DFT results

The (10-1) surface of La2ThSc3Bi4Sb2 (C2/m) was studied in r²SCAN, where its surface energy γ equals 0.5 J/m2.
Experiment gives AgInSe2 (I-42d) a band gap of 1.24 eV (chalcopyrite, direct). Within DD-RSH-CAM with spin-orbit coupling, tetragonal AgInSe₂ is found to have a calculated Eg of 1.2 eV.
Within PET-MAD, in a cluster expansion on structures that the potential relaxed and DFT didn't, Na₄Ag₃Al₁₀Si₄ (I4/mmm, no. 139) (pair: Ag Al) (remark: or higher) is found to have a T for full site disorder (MLIP-based CE) of 4000 K.
Within r2SCAN+rVV10, MgGa₂Se₄ (R-3m, no. 166) is found to have a magnetization M of 0.0 Bohr magnetons per atom.
Within r²SCAN, Ce₂CdN₂Se₂ (P4₂/nmc, no. 137) is found to have a shear modulus G of 37 GPa and a Young's modulus of elasticity of 96 GPa.
Within r²SCAN, HfBeGe (P63/mmc) is found to have a r2SCAN resistivity of a square wire of width 8 nm at 300 K of 64.5 μΩ-cm.
Within r²SCAN, Y₃InS₂ (P6₃/mmc, no. 194) is found to have a resistivity ρ at 300 K of 110 μΩ-cm.
Ba₂AlNbO₆ (Fm-3m, no. 225) was studied in HSE06, where its magnetization M equals 0.0 Bohr magnetons per atom.
MgPtSn (P6₃mc, no. 186) was studied in r2SCAN, for the best-conducting or the mean polarisation (remark: above a zero of ε1 at 3.16 eV that is too damped to count), where its energy of the first plasmon for the polarisation of highest conductivity or averaged over polarisations equals 14.54 eV.
Experimentally, SiSeS (phase not stated) has a density of 2.63 g/cm³ (orthorhombic, shock-synthesised). Within r²SCAN, SiSeS (C2/m, no. 12) is found to have a mass density of 2.68 g/cm3, an energy above the lowest-energy combination of other phases of 6 meV atom⁻¹ and a cohesive energy of the solid of 4.01 eV/atom.
Sn₅S₆ (C2/m, no. 12) was studied in r2SCAN+rVV10, where its mass density equals 4.88 g/cm3, its energy above the lowest-energy combination of other phases equals 91 meV atom⁻¹, its cohesive energy of the solid equals 3.68 eV/atom and its DOS at EF equals 0.31 per eV per atom.
Within phonons alone in PBEsol, at 300 K, Ti₂NbB₆ (P6/mmm, no. 191) is found to have an electron mean free path at 300 K of 20.6 nm.
ordered ZnZr₀.₉₃₇₅Ti₀.₀₆₂₅N₂ (P3m1, no. 156) was studied in r²SCAN, where its mass density equals 6.20 g/cm3, its energy above the lowest-energy combination of other phases equals 6 meV atom⁻¹ and its cohesive energy of the solid equals 5.28 eV/atom.
Within r²SCAN, Lu₄GeAs₃ (Pm-3m, no. 221) is found to have a magnetization M of 0.0 Bohr magnetons per atom.
The (001) surface of U2Mo2C3 (C2/m) was studied in GGA-PBEsol, where its surface energy γ equals 2.5 J/m2.
Within r²SCAN, HfSi2O6 (Pbcn) is found to have a ΔHf of -3.3 eV/atom.